First-principles data

crystal, system, theory, remark, number of contacts per unit area between film Hf and electrode Ti atoms [per nm²], "minimum d(Hf–Ti) across the interface (film Hf, electrode Ti) [Å]", "average Hf–Ti contact length (Hf in the film, Ti in the electrode) [Å]"
shorted capacitor of polar (Pca21) Hf0.5Zr0.5O2 (001) on Ti-ended TiN(111) and under Nb-ended NbN(111), "8 cation planes thick, ordered alloy, rock-salt TiN and rock-salt NbN strained to fit the film, abrupt single-domain model, polarization counted from cubic fluorite, polarized toward the top interface, at the interface that the polarization points away from", r2SCAN+rVV10, not checked against measurements; an electrode reconstructed, 12.6, 2.92, 3.39